Calculated properties

Within r²SCAN+rVV10, monoclinic CsCu2HO2 (No. 8) is found to have an atomic volume of 18.2 A^3/atom. Within r²SCAN+rVV10, tetragonal AsCd2CsI2 (No. 115) is found to have an electron DOS mass of 0.19 m_e, a m*e along the lightest axis of 0.18 m_e, an electron effective mass in the heaviest direction of 0.26 m_e, a vertical energy gap from the conduction band edge to the next band up of 1.51 eV, a valence-band DOS effective mass of 3.87 m_e and a smallest principal effective mass of holes of 0.41 m_e.